- MoF<sub>6</sub> on anatase TiO<sub>2</sub>(101) fluorinated to 5.2 nm⁻² terminal F plus 5.2 nm⁻² bridging F, adsorbed without dissociation, 0.86/nm²: r2SCAN+rVV10 deformation energy of the surface 0.00 eV, deformation energy of the adsorbate 0.00 eV, interaction energy of the deformed adsorbate and surface -0.32 eV, nonlocal dispersion term of the adsorption energy -0.22 eV